Computed values

According to RPBE on rescaled r2SCAN geometries, the H–vacancy complex in cubic Ag [No. 225] (nearest neighbors of H: 5 Ag) has a binding energy of interstitial H to the vacancy (positive if they attract, without zero-point energy) of 0.20 eV and a binding energy of interstitial H to the vacancy (positive if they attract, with zero-point energy from r2SCAN) of 0.19 eV.
According to RPBE on rescaled r2SCAN geometries, the V_C–H complex in hexagonal MoC [No. 187] (6 Mo and 8 C around the hydrogen atom) (remark: not checked against measurements) has a binding energy of interstitial H to the vacancy (positive if they attract, without zero-point energy) of 0.56 eV and a binding energy of interstitial H to the vacancy (positive if they attract, with zero-point energy from r2SCAN) of 0.70 eV.
At the r²SCAN level, the V_Al–H complex in hexagonal V2AlC [No. 194] (nearest neighbors of H: 3 V) (remark: not checked against measurements) shows a binding energy of interstitial H to the vacancy (positive if they attract, without zero-point energy) of 1.09 eV and a binding energy of interstitial H to the vacancy (positive if they attract, with zero-point energy) of 1.06 eV.
At the PBEsol on rescaled r2SCAN geometries level, the V_B–H complex in hexagonal ZrB2 [No. 191] (nearest neighbors of H: 1 B) (remark: not checked against measurements) shows a binding energy of interstitial H to the vacancy (positive if they attract, without zero-point energy) of 1.84 eV and a binding energy of interstitial H to the vacancy (positive if they attract, with zero-point energy from r2SCAN) of 1.92 eV.